DFT results

Calculations on CuCd6InO8 (space group P-42m) with HSE06 hybrid DFT yield a mean density of states in a window of roughly ±0.4 eV centred on EF of 0.127 states/eV per atom, a degree of spin polarisation around EF of -48.55 % and a largest atomic spin magnetic moment of 0.677 Bohr magnetons.
Calculations on the Be₂SeTe(110) surface (space group I4̄2d, No. 122) (7.6 Å thick layer) with HSE06 hybrid DFT yield an ionization energy of 6.2 eV.
Calculations on a substitutional Ta impurity at the vanadium site in ZrNbV₄ (space group F4̄3m, No. 216) (on 1 of 16 sublattice sites) with r2SCAN meta-GGA yield a unit-cell parameter a of 7.265 angstrom, a doped-site bond distance d_avg, averaged over the 6 nearest neighbours of 2.665 angstrom and an atomic volume change ΔΩ/Ω0 of 1.469 %.
With mBEEF, we obtain for the (0001) surface of Ca3Sn (space group P63/mmc) (11.1 Å film) (remark: doubtful: it includes the strain energy of another functional's geometry) a surface energy per unit area of 0.7 J/m^2.
Calculations on neutral vanadium on the Hf site in Hf₂V₃Rh (space group R3̄m, No. 166) (24-atom supercell) with MS0 yield a mean density of states in a window of roughly ±0.4 eV centred on EF of 0.859 states/eV per atom.
Calculations on the (11-20) surface of SrTiF6 (space group R-3m) (14.3 Å film) with HISS yield a calculated direct gap Eg,dir of 7.825 eV.
Calculations on ScZnIn (space group P6̄2m, No. 189) with SevenNet-l3i5 (machine-learned potential) yield a Hill shear modulus of 15.82 GPa, a VRH Young's modulus of 43.91 GPa, a C11 of 95.38 GPa, a C12 of 47.54 GPa, a C13 of 63.06 GPa and a C33 of 64.23 GPa.
Calculations on TiNb₃MoNi (space group I4/mmm, No. 139) with r2SCAN+rVV10 yield a calculated bandgap energy of 0.0 eV.
Calculations on Sb2Te2Se3 (space group C2/m) with SevenNet-l3i5+D3(BJ) (machine-learned potential) (remark: doubtful: it relaxed to a cell whose proportions differ from the given one's by over 8%) yield a Hill shear modulus of 8.22 GPa, a VRH Young's modulus of 20.95 GPa, a Γ-point frequency of the computational cell's topmost phonon branch of 215.1 cm-1, an energy relative to the composition-weighted average of Sb₂Te₅ and Sb₂Se₅ in their C2/m forms of -24.27 meV/atom and a νH of 0.275.
Calculations on neutral Ge on the Ni site (next to 4 Ge and 8 Ni) in FeNi₆Ge (space group P4/mmm, No. 123) (32-atom supercell) with vdW-DF2 yield a mean density of states in a window of roughly ±0.4 eV centred on EF of 0.841 states/eV per atom, a degree of spin polarisation around EF of -36.13 %, a net magnetic moment of the simulation cell (spin only) of 18.76 Bohr magnetons and a largest atomic spin magnetic moment of 2.786 Bohr magnetons.
With HISS, we obtain for the Cs₂AgVS₄(010) surface (space group Fddd, No. 70) (17.4 Å thick layer) a calculated bandgap energy of 2.2 eV.
With r2SCAN meta-GGA, we obtain for neutral Hf on the vanadium site in HfTa₂VC₃ (space group R3m, No. 160) (28-atom supercell) a mean radial displacement of the defect's first coordination shell (positive outward) of 0.080 angstrom and a max. displacement of host atoms of 0.080 angstrom.